At the HSE03 level, tetragonal CaLa2Zn [P4/mmm] shows a DOS within ~0.4 eV of EF of 0.922 states/eV per atom.
At the MGGAC level, a 2D sheet of monoclinic ordered InTe0.5Se0.5 [Cm] (2 layers) (remark: doubtful) shows a valence band maximum below the vacuum level of 5.71 eV.
According to r2SCAN+rVV10, triclinic BrCl3MoO [P1] has a ⟨dNN⟩ for Cl of 2.297 angstrom.
At the GAM level, bismuth incorporated on the silicon sublattice (site 2 of 2) in tetragonal CaSi3 [I4/mmm] (1 in 48) (remark: doubtful: it includes the strain energy of another functional's geometry) shows a ΔE_sub of 2.06 eV.
At the PBEsol+D3 level, a neutral helium interstitial in trigonal IMgO6Tl [P312] (27-atom cell, from the pure elements) (remark: doubtful: it includes the strain energy of another functional's geometry) shows a formation energy E_f of 0.77 eV.
At the HSE06 level, phosphorus incorporated on the nitrogen sublattice (site 5 of 6) in monoclinic Mo7N8Ta [Cm] (1 in 16) shows a DOS within ~0.4 eV of EF of 0.276 states/eV per atom.
At the SevenNet-l3i5 (machine-learned potential) level, a neutral vacancy on the chromium sublattice in orthorhombic C4CrTaZr2 [Cmmm] (32-atom cell, from the pure elements) shows a formation energy E_f of 3.09 eV.
At the r2SCAN level, Y4Ag [I4/mmm] shows a V/N of 29.8 Å3/atom.
According to r2SCAN+SOC, the (10-11) facet of rhombohedral Al2LaY4 [R-3m] (13.5 Å film) has a theoretical band gap Eg of 0.00 eV.
According to PET-OMat-S (machine-learned potential), monoclinic Ag3Au8 [C2/m] has a V/N of 17.9 Å3/atom.
At the r2SCAN level, a neutral tungsten-on-titanium antisite (14-fold site) in trigonal Ti2V5W5 [P3m1] (36-atom cell) shows a DOS within ~0.4 eV of EF of 1.062 states/eV per atom.
According to LDA, the (100) surface of WPtCu [P4/nmm] (6.9 Å film) has a work function Φ of 5.01 eV.
At the r2SCAN level, a neutral vacancy on the cadmium sublattice (site 5 of 7) in trigonal Cd7Se5Te3Zn [P3m1] (48-atom cell) (remark: doubtful: the moment doesn't fit the electron count, so bands are partly filled on this k-mesh) shows a net spin magnetisation per cell of 0.667 μB and a highest spin magnetic moment among all atomic sites of 0.092 μB.
According to PBEsol, BaNbAs [P4/nmm] has a DOS within ~0.4 eV of EF of 0.493 states/eV per atom.
At the r2SCAN level, monoclinic La3LuSSeTe2 [Pm] shows a density ρ of 6.888 g cm⁻³, a mean nearest-neighbour (NN) spacing of 2.917 angstrom, a unit-cell edge length a of 7.482 angstrom, a b of 4.270 angstrom, a c lattice constant of 7.637 angstrom and a conventional unit cell angle β of 108.8 degrees.
At the HSE06 level, phosphorus incorporated on the sulfur sublattice in monoclinic AuCdKS2 [P2/c] (1 in 12) shows a unit-cell edge length a of 5.589 angstrom, a b of 6.942 angstrom, a c lattice constant of 7.266 angstrom, a mean distance between the dopant and its 3 nearest neighbours of 2.489 angstrom and a lattice volume change on a per-atom basis of 0.861 %.
At the LDA level, the (10-10) facet of rhombohedral Au6Ba2MgSi [R-3m] (7.8 Å film) shows a work function Φ of 3.65 eV.
At the PBEsol level, monoclinic ordered Tl2S0.5Se0.5 [C2/m] shows a V/N of 30.0 Å3/atom.
At the SOGGA level, the (110) facet of cubic AsNaSr [F-43m] (7.6 Å film) shows a valence band maximum below the vacuum level of 3.58 eV.
At the WC level, strontium incorporated on the indium sublattice in antiperovskite InNSc3 [Pm-3m] (1 in 8) shows a DOS within ~0.4 eV of EF of 0.710 states/eV per atom.
According to r2SCAN, triclinic F4OV2 [P-1] has a highest spin magnetic moment among all atomic sites of 1.600 μB.
At the vdW-DF-C09 level, a 2D sheet of trigonal F6InScSn [P3] (1 layer) shows a formation enthalpy of -2.90 eV atom⁻¹.
At the r2SCAN level, the (0001) facet of trigonal Pd2Pt7 [P-31m] (6.8 Å film) shows a work function Φ of 5.85 eV.
According to PET-OMAD-S (machine-learned potential), monoclinic Cd2Cl12Ir2KRb [C2] has a formation enthalpy of -1.07 eV atom⁻¹.
According to r2SCAN, the (101) facet of tetragonal FeRhTa4 [P4/mcc] (5.9 Å film) has a mean nearest-neighbour (NN) spacing of 2.506 angstrom, an extent of the slab's atomic coordinates along the surface normal of 4.301 angstrom and a shortest interatomic contact of 2.362 angstrom.
At the PBEsol level, sulfur incorporated on the oxygen sublattice (site 1 of 2) in trirutile Bi2MgO6 (1 in 24) shows a ΔE_sub of 2.74 eV.
At the TASK level, the (010) facet of monoclinic LaO4Sr [Cm] (4.1 Å film) shows a DOS within ~0.2 eV of EF of 1.254 states/eV per atom.
At the r2SCAN level, germanium incorporated on the tungsten sublattice (site 2 of 2) in gamma-O3W (1 in 8) shows a net spin magnetisation per cell of 2 μB and a highest spin magnetic moment among all atomic sites of 0.715 μB.
At the r2SCAN+SOC level, the (010) facet of orthorhombic Mo4NbW [Cmm2] (8.9 Å film) shows a work function Φ of 4.61 eV.
According to r2SCAN+D3(BJ), a 2D sheet of tetragonal Ni5Se2Si [I4/mmm] (1 layer) has a work function Φ of 4.74 eV.
According to r2SCAN, tetragonal AgAu3Ba2Ga4 [P-4m2] has a unit-cell edge length a of 4.657 angstrom and a c lattice constant of 10.53 angstrom.
At the LDA level, a neutral vacancy on the rhodium sublattice (site 2 of 3) in trigonal Al6NiRh3 [P3m1] (30-atom cell, from the pure elements) (remark: doubtful: it includes the strain energy of another functional's geometry) shows a formation energy E_f of 2.38 eV.